Calculated properties

According to HSE06 hybrid DFT, the Mg-Pd-Cu compound Mg$_{2}$PdCu$_{3}$ in #166 has a computed bandgap of 0.0 eV.
At the revTPSS level, the Ta-Nb-V-Cr compound TaNbV$_{2}$Cr$_{2}$ in #115 ((2,2) superlattice) shows a computed bandgap of 0.0 eV.
At the PBEsol+SOC level, CoAgPtNiAl$_{4}$ in #47 ((1,1) superlattice) shows a computed bandgap of 0.0 eV.
At the HSE06 hybrid DFT level, iron rubidium potassium selenide (Fe$_{4}$RbKSe$_{4}$) in #129 ((2,2) superlattice) shows a computed bandgap of 0.0 eV.